Computed values

Task: estimate the DFT-r2SCAN result for Ti2MnAu [P4/mmm].
Answer: real relative permittivity (n² − k²) at 633 nm -2.7 and imaginary part of the dielectric function at 633 nm 15

Task: estimate the r2SCAN+rVV10 result for BaEr2Te4 (barium erbium telluride) [Pnma, no. 62].
Answer: energy spacing of the two uppermost valence bands 0.07 eV

Task: estimate the DFT-r2SCAN result for CaY2Zn9 intermetallic [R-3m, no. 166].
Answer: V/N 18.0 A^3/atom

Task: estimate the r2SCAN+rVV10 result for C7H7NO [P2_1/c, no. 14].
Answer: electron effective mass at 11° from the a axis 2.4 m_0, m_e* along b 3.9 m_0 and electron effective mass at 11° from the normal to the ab plane 7.7 m_0